DFT results

Task: estimate the CCSD(T)//ωB97X-D3(BJ) result for gaseous In(SiH3)2 (name: bis(silyl)indium) (remark: not checked against measurements).
Answer: vertical IP 6.88 eV, adiabatic ionization energy 6.03 eV, vertical electron affinity EA_v 1.35 eV, electron affinity E(optimized neutral) − E(optimized anion) 2.05 eV and VDE of the anion 2.55 eV

Q: What does HSE06 on r2SCAN geometries give for an O atom (bonded to 1 Ga and 3 Zn at 1.91 to 1.98 Å) in amorphous Ga-Zn-O with Ga:Zn = 1:1 (quenched sample no. 1, free of defects) (remark: such values missed their lab check; a learned potential made the glass)?
A: The ¹⁷O quadrupolar coupling constant C_Q is 1.85 MHz.

Task: estimate the r2SCAN+rVV10 result for host Hf-O bond close to the interface of an amorphous HfO₂ film on amorphous InGa₃Zn₂O₈ (3.0 Å into the amorphous HfO2 from interface 1, total charge 0, reaction: Hf-O + H2 → Hf-H + H-O) (remark: one path at one site in one model; not checked against measurements).
Answer: ETS relative to neutral site + H₂(g) 1.53 eV

Task: estimate the ωB97M-V//ωB97X-D3(BJ) result for the unimolecular decomposition of the free MoO₂ClBr cation to Br + MoO₂Cl⁺ (remark: not checked against measurements).
Answer: ΔE of dissociation at 0 K 1.71 eV

Task: estimate the transition-state theory on optB88-vdW//r2SCAN+rVV10 result for the reaction Ru(dmpd)2 → C14H21Ru* + H* (by C-H scission; Ru(dmpd)2 = bis(2,4-dimethylpentadienyl)ruthenium) on pristine Mo(110) (in-plane cell area 1.12 nm², pressure of the gas 10 Pa) (remark: r2SCAN+rVV10 missed its lab check on sticking probabilities; the adsorbed molecule has a nearly broken bond).
Answer: log10 of the net rate per site in s⁻¹ at 150 °C, ignoring competing reactions 4.2, log10 of the net rate per site in s⁻¹ at 250 °C, ignoring competing reactions 4.1, log10 of the net rate per site in s⁻¹ at 350 °C, ignoring competing reactions 4.1 and log10 of the net rate per site in s⁻¹ at 450 °C, ignoring competing reactions 4.1

Q: What does a collision-limit estimate on ωB97M-V//PBE0-D3(BJ) give for the gas-phase reaction GeMe3(NEtMe) → GeMe2(NEtMe) + Me (remark: not checked against measurements)?
A: The upper-bound log10 k(p→∞) at 200 °C, with k in s⁻¹ is -17.0, the upper-bound log10 k(p→∞) at 300 °C, with k in s⁻¹ is -10.8 and the upper-bound log10 k(p→∞) at 400 °C, with k in s⁻¹ is -6.5.

Task: estimate the optB88-vdW//rev-vdW-DF2 result for CH₂CH(C)O(ads) → CHCH(C)O(ads) + H(ads) on the Rh(211) surface (remark: the same calculation in rev-vdW-DF2 missed its lab check).
Answer: Ea from the adsorbed reactant 1.05 eV

Task: estimate the r2SCAN-D4//PBE0-D3(BJ) result for the gas-phase reaction MoCl4 + SiH4 → MoHCl3 + SiH3Cl (remark: not checked against measurements; oxidative addition wasn't searched).
Answer: enthalpy of activation at 298 K (one step, relative to separated reactants) 92.8 kJ/mol

Q: What does transition-state theory on rev-vdW-DF2//r2SCAN+rVV10 (no better than guessing on published processes) give for the initial uptake of MoCl5 after the inhibitor pyridine (100 Pa; a layer with a one-molecule gap in each cell wherever it stays) on Mo(110) (clean) vs. a-TiO₂ (4.1 OH nm⁻²) (10 Pa precursor partial pressure) (remark: this method missed its lab check on sticking probabilities; first steps on ideal surfaces, not a film's selectivity; one patch of a glass that a learned potential made; the limits are for a further step that takes 1 s or no time; this approach missed its lab check on selectivity; uptake on Mo(110) may be too high)?
A: The lower limit of log10 r_uptake(Mo(110)) − log10 r_uptake(TiO₂) at 400 °C is -0.2, the lower limit of log10 r_uptake(Mo(110)) − log10 r_uptake(TiO₂) at 550 °C is -2.9, the upper limit of log10(R_Mo(110)/R_TiO₂) for uptake at 400 °C is 1.0 and the upper limit of log10(R_Mo(110)/R_TiO₂) for uptake at 550 °C is 1.9.

Q: What does r2SCAN-D4/SMD//B3LYP-D4 give for the oxidation of Ge(OH)₃–SnH₃ (GeSn model cluster) at the Ge–Sn bond by CH3COOOH(aq) (3 additional explicit water molecules, 1 M etchant, stepwise oxidation) (remark: this method missed its lab check; B3LYP-D4 and ωB97M-V disagree, so the saddle may be misplaced)?
A: The largest free energy barrier at 25 °C measured from the reactants or any preceding minimum is 81.4 kJ/mol and the log10(k_Eyring/s⁻¹) per bond at 25 °C with 1 mol/L etchant is -1.5.

Task: estimate the LAK + Landauer transport result for the asymmetric 61° (5̄ 5 2̄)/(1̄ 1 1) boundary in a θ-CuAl₂ bicrystal (remark: the same calculation in r2SCAN missed its lab check on pure metals' clean boundaries).
Answer: specific resistance (resistance × area) 0.505 fΩ m², 1 − T̄ for electrons incident from the (5̄ 5 2̄) grain (T̄ = mean transmission probability) 31.0 %, 1 − T̄ for electrons incident from the (1̄ 1 1) grain (T̄ = mean transmission probability) 33.0 % and Landauer G/A 0.6337 ×10¹⁵ S/m²

Task: estimate the transition-state theory on r2SCAN+rVV10 result for (cyclopentadienyl)tris(dimethylamido)hafnium adsorbed on a full inhibitor layer of trimethylamine (bound by NMe3 → C3H8N* + ½ H2; 3.4 per nm²) on bare W(110) (1.48 nm² cell, gas at 10 Pa) (remark: not checked against measurements; with estimated vibrations).
Answer: log10(equilibrium coverage) of the molecularly adsorbed species at 250 °C, as a fraction of sites and with reactions neglected -8.7

Task: estimate the r2SCAN on HSE06 geometries result for the Asᵢ defect in diamond cubic Si (charge 0, spin 1/2, about Cs symmetry, nucleus: Si with 1 As at 2.27 Å and 3 Si at 2.31 to 2.36 Å, 2.27 Å from the atom with the most spin).
Answer: spin-up minus spin-down electron count in the atom's Voronoi cell 0.011 electrons

Q: What does PBEsol on rescaled r2SCAN geometries give for a freestanding [110]-oriented nanowire, 1.24 nm in diameter, of tantalum phosphide (TaP) (I4₁md, tetragonal) (36 atoms/cell, cell formula Ta₁₈P₁₈) (remark: this method missed its lab check on elements' work functions; partly reconstructed from the ideal cut)?
A: The work function is 4.51 eV.

Task: estimate the LAK on r2SCAN geometries result for an O atom (bonded to 3 In; to 4 In without the defect; 2.40 Å from the defect) at an O vacancy (charge +2; the missing O was bonded to 3 In and 1 Ga; nearest metals In at 2.4 Å, In at 2.4 Å, In at 2.7 Å, Ga at 3.0 Å and Ga at 3.5 Å) in amorphous In-Ga oxide (In:Ga = 3:1) (remark: such values missed their lab check; a learned potential made the glass; includes a lasting rearrangement of the glass).
Answer: ¹⁷O quadrupolar coupling constant C_Q 5.06 MHz

Task: estimate the PBE0-D3(BJ)//ωB97X-D3(BJ) result for the gas-phase dissociative ionization e⁻ + MoO2(NMe2)2 → MoO(NMe2)2 + O⁺ + 2 e⁻ (remark: not checked against measurements).
Answer: thermochemical onset at 0 K 20.49 eV